Simulation summary

| compound | system | functional | remark | E_form per adsorbate (mean, 4.2 nm⁻², reference states CH4(g), H2(g)) [eV] |
|---|---|---|---|---|
| an adlayer of Cp on Mo(321) | 1.67 nm² cell | rev-vdW-DF2 | not checked against measurements | 4.13 |